Simulation summary

According to PBEsol, intermetallic Ta3V2Cr4 (space group Imma, #74) has a bulk elastic modulus of 246 GPa.
At the r²SCAN+rVV10 with HSE06 band edges level, AlN(11-20) contacted by Tc(10-11) (remark: this method failed a lab check: a barrier's change between two metals on one substrate) shows a φBn of 2.92 eV and a φBp of 2.73 eV.
At the r²SCAN+rVV10 level, trigonal SiO2(10-10) covered by hexagonal GaN(10-10) shows a shortest interatomic distance across the interface of 1.79 angstrom.
At the r²SCAN+rVV10 with HSE06 band edges level, BAs(111)A contacted by Hf(0001), fit 3 (remark: this method failed a lab check: a barrier's change between two metals on one substrate) shows a φBn of 0.856 eV and a φBp of 0.899 eV.
At the r²SCAN+rVV10 with HSE06 band edges level, the Ba2ZnO3(010)/Ba3MgNb2O9(10-12) interface shows an Ev(Ba2ZnO3) - Ev(Ba3MgNb2O9) of 2.35 eV and an Ec(Ba2ZnO3) - Ec(Ba3MgNb2O9) of 2.56 eV.
At the r²SCAN+rVV10 level, Pnma LaLuO3(100) on Pnma LaYO3(100) shows a work per unit area to separate the interface into two free surfaces of 2.72 J/m², a shortest interatomic distance across the interface of 2.18 angstrom and an interface dipole Δ of 0.00340 eV.
At the r²SCAN+rVV10 level, Fm-3m NaCl(100) on I4/mmm K2HgO2(001), fit 2 shows a work per unit area to separate the interface into two free surfaces of 0.216 J/m², a shortest interatomic distance across the interface of 2.28 angstrom and an interface dipole Δ of 1.11 eV.
According to r²SCAN+rVV10 with HSE06 band edges, the cubic CdS(100)/KMnF3(100) interface has an Ev(CdS) - Ev(KMnF3) of 0.268 eV and an Ec(CdS) - Ec(KMnF3) of -2.70 eV.